Simulation summary

1. triclinic Y36W5TeO72 (P-1): r2SCAN density 5.82 g/cm³, energy above competing phases 0 meV/atom, cohesive energy 7.05 eV/atom
2. orthorhombic Sr4SnO6 (Cmce): r2SCAN volume 16 Å³/atom
3. (0001)-oriented rhombohedral Hf2Nb2C3 surface (R-3m): r2SCAN surface energy 2.6 J/m2
4. triclinic ordered Sb2Se2.25S0.75 (P-1), palladium-on-antimony substitution: r2SCAN+rVV10, against HSE06's band edges defect's donor level, below the conduction-band bottom 1.20 eV, defect's acceptor level, above the valence-band top 0.28 eV, defect's deepest level, from the nearer band edge 0.31 eV, peak of the defect's emission 0.80 eV, defect's classical barrier to capture 0.65 eV
5. triclinic Hf14ZrOsO32 (P1): r2SCAN volume 11 Å³/atom
6. MgHgZn2Se4 (I-42m): r2SCAN electronic permittivity by r2SCAN 6.50
7. Ca4PdCu3 (Pm): r2SCAN density 4.03 g/cm³, energy above competing phases 8 meV/atom, cohesive energy 3.28 eV/atom, states at Fermi level 0.45 per eV per atom
8. monoclinic Y3BiS6 (P2_1/m), tungsten-on-bismuth substitution: the study of a defect in HSE06 (with r2SCAN's lattice and size correction) defect's donor level by HSE06, below the conduction-band bottom 1.17 eV, defect's acceptor level by HSE06, above the valence-band top 1.84 eV, defect's deepest level by HSE06, from the nearer band edge 1.17 eV